Formula & Space group & Method & Result & measured \\
\hline
cubic LaBi₃O₆ & #206 & DFT-r2SCAN & D_calc 8.19 g cm⁻³; energy relative to competing phases 109 meV/atom; cohesive energy (E_coh) 4.60 eV/atom & - \\
tetragonal Ba₂Nb₄O₇ & #123 & DFT-r2SCAN & cell volume per atom 14.6 Å³ per atom & - \\
PoO2 & Fm-3m & r²SCANh & computed minimum direct energy gap 4.19 eV; D_calc 10.00 g cm⁻³ & density 8.9 g/cm³ (cubic, 298 K) \\
orthorhombic Y₂Pd(010) surface & #62 & DFT-PBEsol & surface energy σ 1.15 J/m2 & - \\
monoclinic AgFeW₂O₈ & #13 & r²SCAN+U & D_calc 7.59 g cm⁻³; energy relative to competing phases -3 meV/atom & - \\
monoclinic CuZr₂O₅(100) surface & #14 & r²SCAN+U+rVV10 & ionization potential (IP) 5.65 eV & - \\
Na2Zr7N10 & C2/m & DFT-r2SCAN & heat of formation -1.63 eV/atom & - \\
monoclinic Ba₂Pd₃PtTl₂In₂ & #5 & DFT-r2SCAN & D_calc 9.35 g cm⁻³; energy relative to competing phases 22 meV/atom; cohesive energy (E_coh) 3.72 eV/atom; Fermi-level density of states 0.57 per eV per atom & - \\
orthorhombic V₃CP(130) surface & #63 & DFT-r2SCAN & surface energy σ 1.51 J/m2 & - \\
monoclinic CuAlO(OH)₂ & #4 & r²SCAN+D4 & total magnetic moment per atom 0.00 μ_B/atom & - \\
monoclinic NaCaZrTaO₆ & #4 & DFT-r2SCAN & bulk modulus 147 GPa & - \\
rhombohedral BiAlO₃(0001) surface & #148 & r²SCAN+rVV10 & ionisation potential from a semi-local functional 4.65 eV; CBM depth below vacuum (semi-local functional) 1.39 eV & - \\